DFT results

ordered Ga₀.₄Al₀.₆As (R3m, rhombohedral), (112̄0) facet, 6.1 Å thick film by GGA-PBE => specific surface energy 0.69 J m-2
CdMg₂O₃ (P3̄m1, trigonal), (101̄0) facet, 10.8 Å thick film by GGA-PBE => WF 3.75 eV
La2TiBiO6 (R3), Sn substituting for Ti, 1 in 4 by GGA-PBEsol => net spin magnetisation per cell 4 μB, maximum local spin moment 0.106 μB
VAsO₅ (vanadyl arsenate) (P1̄, triclinic) by PBE+D3(BJ) => lattice constant a 5.892 Å, cell parameter along the b axis 6.341 Å, unit cell dimension c 6.561 Å, mass density 3.273 g cm⁻³, average nearest-neighbor distance ⟨d_NN⟩ 1.678 Å, mean interlayer distance 5.693 Å
MoWSSe3 (P3m1), Br substituting for Se (site 3 of 3), 1 in 12 by PBE+D3(BJ) (remark: doubtful) => net spin magnetisation per cell 0.095 μB, maximum local spin moment 0.026 μB
ordered Ge₀.₁₂₅Si₀.₈₇₅ (P3m1, trigonal), neutral Xe interstitial defect (Xeᵢ), Ge-rich case, periodic cell with 32 atoms by rSCAN (remark: doubtful: it includes the strain energy of another functional's geometry) => energy of formation 8.38 eV
GaAuLi₂ (F4̄3m, cubic), substitutional Cd on the Li site (Cd_Li) (next to 4 Ga and 4 Li), 1-in-16 replacement by WC => DOS within ~0.4 eV of E_F 0.287 states/eV per atom
KCl (potassium chloride), thin (001)-oriented layer, ca. 12 Å thick, outermost potassium exchanged for sodium by GGA-PBEsol => electron affinity 2.16 eV